First-principles data

formula  case  method  remark  result
bare NiAl(110)  Cl atom (in Cl4W; bonded to W, and to Al of the surface; one of 4 alike) of reacted WCl6 (split into Cl4W (on Al and Ni) and 2 × Cl (on Al and Ni)), coverage 1.08 per nm²  RPBE ΔSCF on r²SCAN+rVV10 geometries  its lab check passed, but had no case like this; other products may be lower  Cl 2p3/2 BE (vs. E$_{F}$, one-point calibration to experiment) 198.87 eV
clean α-Al$_{2}$O$_{3}$(0001) surface  Cl atom (bonded to Al of the surface; Cl-surface Al 2.12 Å) of the adsorbed product of the step HfCl3* → HfCl2* + Cl* (earlier: HfCl4 dissociates at its bond to Cl), surface coverage 0.73 nm⁻²  PBEsol ΔSCF on r²SCAN+rVV10 geometries  its lab check passed, but had no case like this; the product may have lower forms  Cl 2p3/2 binding energy (referenced to the vacuum level of the adsorbate-free surface, calibrated to one measured line) 202.87 eV
bare (001) surface of monoclinic HfO$_{2}$  Cl atom (bonded to 2 Hf of the surface) of reacted TiCl4 (split into Cl3Ti (on Hf and O) and Cl (on Hf)), surface coverage 0.95 nm⁻²  PBEsol ΔSCF on r²SCAN+rVV10 geometries  its lab check passed, but had no case like this; the surface is metastable, as it has a lower form; other products may be lower  Cl 2p3/2 binding energy (referenced to the vacuum level of the adsorbate-free surface, calibrated to one measured line) 203.79 eV
pristine copper (111) substrate  Cl atom (bonded to Si, and to Cu of the surface) of intact adsorbed SiMe3Cl, surface coverage 1.14 nm⁻²  r²SCAN ΔSCF on r²SCAN+rVV10 geometries  its lab check passed, but had no case like this; the hole is probably overscreened in this small cell  Cl 2p3/2 BE (vs. E$_{F}$, one-point calibration to experiment) 199.69 eV
dimerized Si(100) (2×1) with a monolayer of F, one on each dimer atom  Cl atom (in CH3AlCl; bonded to Al) of reacted AlMe2Cl (split into CH3AlClF (with F from the slab, on F) and CH3 (on Si)), surface coverage 0.85 nm⁻²  HSE06 ΔSCF on r²SCAN+rVV10 geometries  its lab check passed, but had no case like this; other products may be lower  Cl 2p3/2 binding energy (referenced to the vacuum level of the adsorbate-free surface, calibrated to one measured line) 204.96 eV
pristine tungsten (110) substrate  Cl atom (bonded to 3 W of the surface) of reacted ClF3 (split into Cl (on W) and 3 × F (on W)), surface coverage 0.88 nm⁻²  PBEsol ΔSCF on r²SCAN+rVV10 geometries  its lab check passed, but had no case like this; other products may be lower  Cl 2p3/2 BE (vs. E$_{F}$, one-point calibration to experiment) 199.70 eV
pristine iridium (111) substrate  Cl atom (bonded to 3 Ir of the surface) of reacted SiMeCl3 (split into CH3Cl2Si (on Ir) and Cl (on Ir)), surface coverage 0.98 nm⁻²  r²SCAN ΔSCF on r²SCAN+rVV10 geometries  its lab check passed, but had no case like this; other products may be lower  Cl 2p3/2 BE (vs. E$_{F}$, one-point calibration to experiment) 198.75 eV
AlN(0001) with NH$_{2}$ (θ = 3/4) and NH$_{3}$ (θ = 1/4) coadsorbed on separate top-layer Al atoms  Cl atom (bonded to Al; accepting an H bond from N) of intact adsorbed AlMe2Cl, surface coverage 1.00 nm⁻²  PBEsol ΔSCF on r²SCAN+rVV10 geometries  its lab check passed, but had no case like this; the slab has an unscreened polarization field; the slab's own field lowers the top's lines by roughly 0.55 eV against the substrate's  Cl 2p3/2 binding energy (referenced to the vacuum level of the adsorbate-free surface, calibrated to one measured line) 202.49 eV